Calculated properties

| formula | symmetry | functional | result |
|---|---|---|---|
| F6 K3 Mo1 | Fm-3m, no. 225 | r2SCAN+U | computed smallest direct gap 3.70 eV |
| YWN2 | P-1 | HSE06 hybrid DFT | computed smallest direct gap 0.76 eV; computed energy gap including spin-orbit interaction 0.29 eV |
| Ge1 Sc2 Te4 | C2/m, no. 12 | HSE06 hybrid DFT | computed smallest direct gap 1.57 eV |
| Ag1 Al1 Se4 Zn2 | I-4, no. 82 | HSE06 hybrid DFT | computed smallest direct gap 2.14 eV |